Au7Zn (Fm-3m, No. 225) | DFT-PBEsol (remark: without LO-TO splitting) | highest zone-center phonon: 164 cm-1